Simulation summary

zinc-blende BP (space group F-43m), B vacancy, q = -3, without phonon-carrier scattering by PBEsol (partly with r2SCAN force constants) + T-matrix and Boltzmann transport (remark: the same calculation in r2SCAN missed its lab check on dopants that give free carriers; from a small supercell, whose images affect the defect strongly; a lower structure may have been missed; this charge state may not be the stable one) => lattice thermal conductivity at 300 K for a defect concentration of 1 × 10¹⁷ cm⁻³ 492 W/mK, 300 K lattice thermal conductivity at a defect density of 1E18 cm-3 465 W/mK, phononic thermal conductivity at 300 K with 1 × 10¹⁹ defects per cubic centimetre 346 W/mK, lattice contribution to the thermal conductivity at 300 K with 1 × 10²⁰ defects per cm³ 163 W/mK, phonon thermal conductivity at 300 K and a defect density of 1 × 10²¹ cm⁻³ 56.2 W/mK
gaseous PHF, name: fluorohydridophosphorus by B2GP-PLYP-D3(BJ)//ωB97X-D3(BJ) (remark: not checked against measurements) => vertical ionization potential 9.49 eV, adiabatic ionization potential 9.36 eV, VEA 0.79 eV, electron affinity (adiabatic) 0.92 eV, anion vertical electron detachment energy (VEDE) 1.03 eV
La/Nb co-substituted Pca2₁ Hf0.5Zr0.5O2 (La on 12.5% of cation sites, Nb on 12.5% of cation sites), unstressed, one Hf12Zr12La4Nb4O64 SQS, uniform polarization inversion, SA-type oxygen displacement across the cation planes, Pbcm structure on the path by HSE06 on r2SCAN+rVV10 geometries => calculated E_g (at the transition state) 4.42 eV
polycrystalline iridium (fcc) interconnect line with a 0.5 nm insulating liner, 2:1 depth:width trench, 295 K, diffuse surface scattering, grain length = wire width by LAK + a Boltzmann-Landauer line model (remark: not checked against measurements; some of the line model's inputs missed their lab checks; the functionals differ widely on the bulk resistivity) => resistance per length, 8 nm wide trench 1770 Ω/μm, resistance per length, 10 nm wide trench 932 Ω/μm, resistance per length, 15 nm wide trench 308 Ω/μm, resistance per length, 20 nm wide trench 147 Ω/μm, resistance per length, 50 nm wide trench 16.6 Ω/μm